Simulation summary

Task: estimate the r²SCAN result for Bi1 Ga1 O3(001) surface [P21/c] (film 15.1 angstroms in thickness).
Answer: electron affinity χ 2.5 eV